{"formula": "diamond (C)", "case": "Mn on C's site, charge +1, spin 1, about C3v symmetry", "xc": "r2SCAN on HSE06 geometries", "net spin on all the C atoms [electrons]": -0.06, "net spin on all the Mn atoms [electrons]": 2.06}